DFT results

tetragonal AgCuCdSiS₄ (space group I4̄)
functional: DFT-r2SCAN
temperature coefficient of the valence band edge at 300 K (fixed lattice): 0.10 meV/K
ZPR_v at fixed lattice constants: 42 meV
valence band edge shift at 300 K (fixed lattice): 58 meV

Y3Cu3Sb4 (space group I-43d)
functional: HSE06 with spin–orbit coupling
S (undoped, τ ∝ 1/DOS, 300 K): -801 μV/K
S (undoped, τ ∝ 1/DOS, 600 K): -423 μV/K
S (undoped, τ ∝ 1/DOS, 900 K): -285 μV/K

cubic TiFeCoAl (space group F4̄3m)
functional: r2SCAN with spin–orbit coupling
remark: The undoped crystal's own electrons and holes change the coefficient by 10 μV/K or more up to 10¹⁹ per cm³ at 600 K and up to 10²⁰ at 900 K, and the second set's often at heavier doping and lower temperature too. Those values hang on the gap, and on giving electrons and holes the same relaxation time. HSE06 gives these bands a gap of 1.43 eV
ratio of electrical conductivity to relaxation time at 300 K without doping: 0.0025 ×10¹⁸ per Ω m s
ratio of electrical conductivity to relaxation time at 600 K without doping: 0.38 ×10¹⁸ per Ω m s
ratio of electrical conductivity to relaxation time at 900 K without doping: 2.4 ×10¹⁸ per Ω m s

monoclinic zirconium nitride fluoride (ZrNF) (space group P2₁/c), at T = 300 K
functional: DFT-r2SCAN
median group velocity of heat-carrying phonons along the direction of lowest thermal conductivity: 2.8 km s⁻¹
median lifetime of heat-carrying phonons along the direction of lowest thermal conductivity: 6.6 ps

pyrochlore Nd₂Tc₂O₇
functional: DFT-r2SCAN
pressure shift rate of the highest-frequency vibrational mode: 4.9 cm-1/GPa
Grüneisen parameter γ_i of the highest-wavenumber mode: 1.37
smallest Gruneisen parameter of phonon modes at 50 cm-1 and above: 0.21
volumetric elastic modulus: 197 GPa

PrCdSbO (space group P4/nmm)
functional: DFT-r2SCAN
temperature coefficient of the valence band edge at 300 K (fixed lattice): 0.03 meV/K
ZPR_v at fixed lattice constants: 27 meV
valence band edge shift at 300 K (fixed lattice): 33 meV

NiCrTiS4 (space group Imma)
functional: DFT-r2SCAN
square root of the per-axis mean-square displacement (MSD) of Ni at 298 K: 0.086 Å
square root of the per-axis mean-square displacement (MSD) of Cr at 298 K: 0.078 Å
square root of the per-axis mean-square displacement (MSD) of Ti at 298 K: 0.100 Å
square root of the per-axis mean-square displacement (MSD) of S at 298 K: 0.081 Å

rhombohedral Sc₆MoO₁₂ (space group R3̄)
functional: DFT-r2SCAN
mean α_L (1000 K): 9.8 ×10⁻⁶ K⁻¹
mean α_L (1300 K): 9.9 ×10⁻⁶ K⁻¹

ZnInGaSe4 (space group I-4)
functional: DFT-HSE06
high-frequency dielectric constant ε_∞: 6.61
refraction index: 2.57
birefringence magnitude: 0.008
below-gap reflectance: 0.194
high-frequency polarizability α_∞: 27.4 Å³ per formula unit

orthorhombic Bi₃AsS₆ (space group Cmc2₁)
functional: r2SCAN with spin–orbit coupling
remark: The undoped crystal's own electrons and holes change the coefficient by 10 μV/K or more up to 10¹⁸ per cm³ at 900 K, and the second set's often at heavier doping and lower temperature too. Those values hang on the gap, and on giving electrons and holes the same relaxation time. r2SCAN usually makes a gap too narrow. HSE06 gives these bands a gap of 1.38 eV
n_i at 600 K: 1.2e+16 per cm³
n_i at 900 K: 7.7e+17 per cm³

AgBiF4 (space group P4/mmm)
functional: DFT-r2SCAN
energy above the convex hull: 19 meV per atom
cohesive energy of the solid: 3.56 eV/atom
ρ: 7.16 g/cc
formation enthalpy with spin-orbit coupling: -2.013 eV/atom

monoclinic niobium diantimonide (NbSb₂) (space group C2/m), mobile electrons
functional: r2SCAN with spin–orbit coupling
remark: The undoped crystal's own electrons and holes change the coefficient by 10 μV/K or more up to 10²⁰ per cm³ at 300 K, up to 10²⁰ at 600 K and up to 10²¹ at 900 K, and the second set's often at heavier doping and lower temperature too. Those values hang on the overlap, and on giving electrons and holes the same relaxation time. HSE06 gives these bands no gap
thermopower at 900 K for a doping level of 1e+18 cm⁻³: -20 μV/K
thermopower at 900 K for a doping level of 1e+19 cm⁻³: -20 μV/K
thermopower at 900 K for a doping level of 1e+20 cm⁻³: -29 μV/K
thermopower at 900 K for a doping level of 1e+21 cm⁻³: -57 μV/K

monoclinic barium peroxide (BaO₂) (space group C2/c)
functional: DFT-r2SCAN
Ba-projected mean phonon frequency: 104 cm⁻¹
O-projected mean phonon frequency: 328 cm⁻¹

rhombohedral V₂Mo₂O₁₁ (space group R3̄m), hole transport
functional: r2SCAN with spin–orbit coupling
remark: The undoped crystal's own electrons and holes change the coefficient by 10 μV/K or more up to 10¹⁸ per cm³ at 600 K and up to 10¹⁹ at 900 K, and the second set's often at heavier doping and lower temperature too. Those values, of which some even have their sign reversed, hang on the gap, and on giving electrons and holes the same relaxation time. r2SCAN usually makes a gap too narrow. HSE06 gives these bands a gap of 1.74 eV
thermopower at 900 K for a doping level of 1e+18 cm⁻³: -261 μV/K
thermopower at 900 K for a doping level of 1e+19 cm⁻³: 446 μV/K
thermopower at 900 K for a doping level of 1e+20 cm⁻³: 462 μV/K
thermopower at 900 K for a doping level of 1e+21 cm⁻³: 267 μV/K

Na2PtS2 (space group Cmc21)
functional: DFT-HSE06
high-frequency dielectric constant ε_∞: 5.31
refraction index: 2.30
birefringence magnitude: 0.750
below-gap reflectance: 0.156
high-frequency polarizability α_∞: 14.1 Å³ per formula unit

monoclinic NaCu(SO₄)F (space group C2/c)
functional: DFT-r2SCAN
V/N: 11.7 Å3/atom